Simulation summary

1. Au3 Si1 Sr1 in P4/nmm: DFT-r2SCAN density 10.95 g/cm³, energy above competing phases -57 meV/atom, cohesive energy 3.95 eV/atom, states at Fermi level 0.42 per eV per atom
2. tetragonal chalcocite (Cu2S): DFT-HSE06 calculated band gap 1.74 eV [measured: Cu2S (P21/c): band gap 1.2 eV (indirect)]